First-principles data

GGA-PBEsol gives CsSnBrI₂ perovskite (P4/mmm) a formation energy of -1.20 eV atom⁻¹.